Simulation summary

* amorphous SiO2 with 4.1 F per nm², etch step (*O)SiF3 + HF(g) + NH3(g) → *OH + NH3(g) + SiF4(g) (HF breaking the last Si-O back bond, with NH3 as the proton's relay; once the site has reacted with 1 HF), at the Si that starts bonded to F at 1.56, F at 1.57, F at 1.57 and O at 1.61 Å, whose 1.61 Å bond breaks, 1.45 nm² cell: HSE06-D3(BJ)//r2SCAN+rVV10 (remark: r2SCAN+rVV10 missed its lab check on barriers; a barrierless path may exist; a higher saddle may lie on the way; one patch of a glass that a learned potential made; one site of one small amorphous model; the saddle covers only a later part of the step; the saddle covers only part of the step; the surface is metastable, as it has a lower form) reverse activation energy relative to the adsorbed products 0.18 eV
* the reaction TiH(NH2)Cl* → TiHCl* + NH2* on N/Ti-terminated TiN(100): harmonic transition-state theory on RPBE//rev-vdW-DF2 log10 k$_{f}$(200 °C) in s⁻¹ -3.9, log10 k$_{f}$(300 °C) in s⁻¹ -1.0, log10 k$_{f}$(400 °C) in s⁻¹ 1.0, log10 of the reverse rate constant in s⁻¹ at 300 °C, per site at unit coverages 9.7
* N_O in a-InGaZnO$_{4}$, parent site O, CN = 3: Ga (1.82 Å), In (2.10 Å), In (2.11 Å): r2SCAN (remark: a learned potential made the glass; not checked against measurements, and a related check on crystals missed; a single hole may be bound too weakly; one site in one model; in a larger cell the conduction band may take its electrons) acceptor level (0/-1) below E$_{c}$ -0.18 eV, acceptor level (0/-1) above E$_{v}$ 1.43 eV
* the gas-phase dissociation MoO2HCl⁺ (rearranged) → Mo(O)HCl + O⁺: ωB97M-V//ωB97X-D3(BJ) (remark: not checked against measurements) ΔE$_{diss}$(0 K) 11.07 eV
* OH-terminated anatase TiO$_{2}$(001) (4.7 terminal OH nm⁻²), O atom (in C4H13N2OTi; bonded to H and Ti; accepting an H bond from O) of the adsorbed product of the step O-Ti(NMe2)3* + H2O → O-Ti(NMe2)2(OH)* + HNMe2 (earlier: Ti(NMe2)4 binds at O-H and loses NMe2 as HNMe2), surface coverage 0.78 nm⁻²: PBEsol ΔSCF on r2SCAN+rVV10 geometries (remark: not checked against measurements; the real surface's full reconstruction is left out; the product may have lower forms) ΔBE(O 1s) vs. gas-phase H$_{2}$O (reference O bonded to 2 H) -2.98 eV
* Ru(10$\bar{1}$5) with adsorbed CH$_{3}$C(CH$_{2}$)C(CH$_{3}$)CHO: rev-vdW-DF2 (remark: this method missed its lab check) formation energy (gas-phase references: CH$_{4}$, H$_{2}$O, H$_{2}$) 3.00 eV
* La-substituted wurtzite GaN (16.7% cation-site substitution), (0001) film, 0% biaxial strain, one Ga$_{40}$La$_{8}$N$_{48}$ SQS, single-domain: LDA (remark: not checked against measurements) elastic tensor component C$_{11}$ 264 GPa, elastic tensor component C$_{12}$ 131 GPa, elastic tensor component C$_{13}$ 108 GPa, elastic tensor component C$_{33}$ 287 GPa, elastic tensor component C$_{44}$ 65 GPa
* thermal ALD of Rh on Rh(111) from RhF6, then HCOOH, doses: 10 Pa for 2 s then 100 Pa for 10 s, with 5 s purges: a mean-field microkinetic model on rev-vdW-DF2 (worse than guessing on published processes) (remark: this model missed its lab check; saturation is unsure, as dense layers rebuild the surface; by-products leave only because the model's crowding weakens their binding; self-limited growth) net Rh deposition per ALD cycle at 300 °C 0.22 atoms/nm², net Rh deposition per ALD cycle at 400 °C 0.82 atoms/nm²
* PH$_{3}$ on bare CoSi$_{2}$(111) terminated by a Si-Co-Si trilayer, molecular adsorbate, areal density 0.91 nm⁻²: RPBE min. d(P–Co), adsorbate P to surface Co 2.19 Å
* Zr(cyclo[CCHCHCHCH])(CH3)2Cp adsorbed on Si-terminated ZrSi2(021) (axes c < a < b): rev-vdW-DF2 minimum bond length from adsorbed-species carbon to surface silicon 1.89 Å, minimum bond length from adsorbed-species carbon to surface zirconium 2.71 Å, minimum bond length from adsorbed-species hydrogen to surface zirconium 2.35 Å, longest intra-adsorbate Zr-C bond length 2.73 Å, Zr–H bond length in the adsorbate 2.29 Å, length of the longest C-C bond within the adsorbed species 1.44 Å
* gaseous ZrMeCl3: PBE0-D3(BJ) Zr-L bond length (L bound through C) 2.174 Å, Zr-L bond length (L bound through Cl) 2.329 Å, IAO partial charge of the central Zr atom 1.33 e, atoms-in-molecules (AIM) charge of the central Zr atom 2.32 e
* amorphous indium gallium zinc oxide with an atomic ratio of In:Ga:Zn = 1:1:2, In atom (bonded to 5 O; 3.95 Å from the defect) at interstitial H (charge -1; as H on metal; nearest metals Zn at 1.7 Å, Zn at 1.7 Å, Zn at 2.7 Å, In at 2.9 Å and Zn at 3.0 Å): LAK on r2SCAN geometries (remark: such values missed their lab check, which had only other elements; a learned potential made the glass; usually not the lowest form at this charge; the sign means little, as η is near 1) ¹¹⁵In NQCC (C_Q) -207 MHz
* unsupported (010) nanosheet comprising 6 cationic layers of m-HfO$_{2}$ (P21/c), surface cell: 1 × 2, adsorbates: none: one-shot HSE06 on r2SCAN+rVV10 orbitals and geometries (remark: not checked against measurements) surface energy σ (mean of both faces) 1.43 J/m2, ΔE$_{tot}$ w.r.t. the bulk P21/c phase 392.6 meV per cation
* W(110) (bcc) + 15.8 at./nm² O (random deposition + anneal), arithmetic mean, n = 2 samples, simulation cell 114 Å² in area: r2SCAN + Boltzmann transport (remark: this method missed its lab check) fraction of drift momentum lost in surface scattering, 1 - p (0 if specular) 0.506, direction-averaged (ρ − ρ$_{bulk}$)·d per surface of a thick film 7.36 μΩ cm nm, thickness-normalised excess resistivity Δρ·d for one surface of a thick film, current in the [001] direction 9.86 μΩ cm nm, thickness-normalised excess resistivity Δρ·d for one surface of a thick film, current in the [1$\bar{1}$0] direction 4.87 μΩ cm nm
* reaction HI* + Cl* → HCl* + I* on Mo(110) precovered with 8.9 Cl per nm², lateral cell area: 1.12 nm²: rev-vdW-DF2 (remark: not checked against measurements; the layer rearranges into a higher form than its reference, and a lower one may exist) reaction energy relative to isolated adsorbed species, without coadsorbate interactions -0.11 eV
* decomposition of adsorbed CH$_{3}$OH to adsorbed CH$_{3}$ and adsorbed OH on Al/Rh-terminated RhAl(110): rev-vdW-DF2 C-O bond length in the transition state (breaking bond) 2.04 Å, ν‡ (magnitude of the imaginary frequency, fixed slab) 523 cm-1, net Bader charge of the adsorbate at the transition state -0.47 e, E$_{ZPE}$(TS) − E$_{ZPE}$(IS) -0.16 eV
* a vacancy of As in free-standing monolayer arsenene (buckled honeycomb): rev-vdW-DF2 (remark: such values missed their lab check) acceptor level (0/-1) above E$_{v}$ 1.43 eV, acceptor level (0/-1) below E$_{c}$ 0.13 eV, absolute (0/-1) transition level (vacuum level = 0) -4.06 eV
* bare RuAl(110), surface Ru atom (bonded to 6 Al and 4 Ru, and to C and O of the adsorbate; level with the adsorbate-free surface's top heavy atom) beside intact adsorbed acetone, coverage 1.00 per nm²: r2SCAN ΔSCF on r2SCAN+rVV10 geometries (remark: its lab check passed, but had no case like this; its calibration, in a metal, may not carry over) Ru 3d5/2 core-level binding energy relative to E$_{F}$ (calibrated against one experimental peak) 279.16 eV
* an isolated pair of neutral Sr and Te atoms, lowest electronic state found, relative to the separate atoms: scalar-relativistic PBE0 (remark: not checked against measurements) E$_{int}$ at R = 1.3 Å 81.89 eV, E$_{int}$ at R = 1.4 Å 57.07 eV, E$_{int}$ at R = 1.5 Å 39.73 eV, E$_{int}$ at R = 1.6 Å 27.71 eV, E$_{int}$ at R = 1.8 Å 13.05 eV, E$_{int}$ at R = 2 Å 4.890 eV
* single S impurity on a lattice site in the uppermost plane of the stepped (211) surface of Ir, S moves off-site on relaxation: rev-vdW-DF2 (remark: this method missed its lab check on pure metals) incorporation energy of S in place of Ir (vs. gaseous H$_{2}$S less H$_{2}$ for S, crystalline Ir for the removed atom) -1.78 eV, segregation energy relative to the equivalent site 4.6 Å below the surface (negative if this site is favored) -4.18 eV
* vitreous Ta$_{2}$O$_{5}$, one Ar atom, one amorphous cell, at the diffusion path's bottleneck, nearest atom 1.24 Å from its center in the gas-free matrix, minimum penetrant–matrix distance Ar–O 2.64 Å: PBE0-D3(BJ) on r2SCAN+rVV10 geometries (remark: not checked against measurements; a learned potential made the glass; bonds of the glass change; one of the path's saddles is unconfirmed, so the barrier may be too low) bottleneck energy of the easiest permeation path through the glass, relative to the permeant in vacuum 4.02 eV, activation energy for diffusion, from the most stable site to the top of the easiest path through the glass 3.31 eV
* unsupported (111) nanosheet comprising 5 cationic layers of m-Hf$_{0.5}$Zr$_{0.5}$O$_{2}$ (P21/c), Hf/Zr in alternate layers, double-sided adsorption, 2 H$_{2}$O per side, cell area 49 Å²: LDA on r2SCAN+rVV10 geometries (remark: the same calculation in r2SCAN+rVV10 missed its lab check) surface energy σ (mean of both faces, relative to the crystal and free H2O at 0 K) 0.24 J/m2, ΔE$_{ads}$ per H$_{2}$O vs. the bare slab (exothermic if negative) -2.040 eV
* a-Si$_{3}$N$_{4}$ with an areal density of 4.3 per nm² for NH$_{2}$ and 4.3 per nm² for NH, reaction N-H* + TiBr4 → N-TiBr3* + HBr, slab cell with a surface area of 1.16 nm²: ωB97M-V//r2SCAN+rVV10 (remark: not checked against measurements; its edge-sharing tetrahedra may be unusually reactive; one patch of a glass that a learned potential made; the slab has a lower form) ΔE, separated reactants → separated products -0.53 eV
* substitutional silicon defect (Si_C) near the SiO$_{2}$-on-SiC interface (4H polytype, (11$\bar{2}$0) plane), in 4H-SiC, 6.8 Å from interface 2, site coordinated by 4 Si: HISS (remark: one site in one model; the same calculation in HSE06 missed its lab check) defect effective U parameter centered on charge state +1 0.49 eV
* aluminum nitride (AlN), rhenium incorporated on the aluminum sublattice (Re$_\text{Al}$), uncharged: PBEsol Re self-force constant along the softest principal axis 15.3 eV/Å², on-site IFC of Re (intermediate axis) 37.8 eV/Å², maximum principal value of the onsite force-constant tensor Φ$_{ii}$ of the rhenium atom 37.8 eV/Å²
* gaseous InBr3(OMe2), name: tribromo(dimethyl ether)indium: binary-encounter-Bethe (BEB) theory on Hartree-Fock orbitals with an ωB97M-V threshold (remark: not checked against measurements) peak total electron-impact ionisation cross-section 22.1 Å², electron impact energy at maximum σ$_{ion}$ 70 eV
* V_O + S near the interface of a-Al$_{2}$O$_{3}$ on a-InGaZn$_{4}$O$_{7}$, depth in a-Al$_{2}$O$_{3}$ = 0.1 Å, relative to interface 1: HSE06 (remark: one site in one model; a nearby site is lower; a lower state of another sort isn't counted; a lower structure may be missing; the defect moves or rebonds away from this site; its depth differs with its charge; not checked against measurements) passivation reaction energy (negative if exothermic) exchanging atoms with orthorhombic S8 (Fermi level at mid-gap of amorphous InGaZn4O7) 0.52 eV, energy change on passivating with H$_{2}$S and liberating H$_{2}$ (negative if exothermic), E$_{F}$ at mid-gap of amorphous InGaZn$_{4}$O$_{7}$ 0.94 eV
* Ni solute atom at the [001] symmetric tilt Σ5 (310) grain boundary in face-centred cubic Ag, site of lowest segregation energy, one solute atom per 1.07 nm²: r2SCAN nearest Ag neighbour distance from the Ni solute 2.52 Å, QTAIM charge of the Ni solute 0.00 e, Hirshfeld magnetic moment of the Ni solute 0.00 Bohr magnetons, Ni solute Voronoi volume 14.0 Å³
* HNEt2 adsorbed on Si(100)-(2×1), with one Cl on each dimer atom, molecular adsorbate, areal density 0.85 nm⁻²: ωB97M-V//r2SCAN+rVV10 (remark: not checked against measurements) adsorption energy, negative when adsorption is favourable -0.39 eV
* a single Rh adatom at a B step (with a triangular microfacet) of Cu(111): PBEsol (remark: the same calculation in r2SCAN+rVV10 missed its lab check on barriers; the adatom is metastable, as it's lower once it enters or rearranges the surface) terrace hopping barrier, upper terrace 0.071 eV, E$_{a}$ for hopping along the step foot 0.441 eV, E$_{a}$ for step descent by hopping (initial state at the upper step edge) 1.038 eV, Ehrlich–Schwoebel barrier for hopping (step-descent saddle energy minus terrace saddle energy) 0.900 eV, step-descent barrier by exchange, from the upper step edge 0.013 eV, excess energy of the exchange-descent transition state over the terrace-diffusion transition state -0.126 eV
* magnesium and silicon co-doped AlN, rocksalt phase, at 4.17% and 4.17% of the cation sites, respectively, stress-free, Al$_{44}$Mg$_{2}$Si$_{2}$N$_{48}$ SQS supercell, one configuration: HSE06 on r2SCAN+rVV10 geometries (remark: the same calculation in r2SCAN+rVV10 missed its lab check) energy relative to the wurtzite phase 306.7 meV per formula unit
* O vacancy filled by one H in amorphous In-Ga-Zn oxide, In:Ga:Zn atomic ratio 2:1:2, electron chemical potential at the CBM, 19 sampled sites that can bind excess electrons: HISS (remark: a learned potential made the glass; not checked against measurements) percentage of sites favoring the +1 charge state energetically 100 %